Task: estimate the PBE0-D3(BJ) result for the gas-phase reaction Pb(OtBu)4 → Pb(OH)(OtBu)3 + Me2C=CH2 (remark: not checked against measurements).
Answer: ΔH_rxn at 298 K 76.4 kJ mol⁻¹ and reaction entropy at 298 K and 1 bar 214 J/(mol K)

Task: estimate the binary-encounter-Bethe (BEB) theory on Hartree-Fock orbitals with an ωB97M-V threshold result for gaseous Mg(OAc) (name: (acetato)magnesium) (remark: not checked against measurements).
Answer: total EI cross section (50 eV) 8.92 Å², total EI cross section (70 eV) 9.44 Å², total EI cross section (100 eV) 9.24 Å², total EI cross section (200 eV) 7.48 Å², total EI cross section (500 eV) 4.48 Å² and total EI cross section (1000 eV) 2.74 Å²